First-principles data

Compound  Symmetry  Theory  Colour CIELAB (L*)  Colour CIELAB (a*)  Colour CIELAB (b*)  Colour CIELAB (C*)
YPtAl  Pnma  r2SCAN  76  3  1  3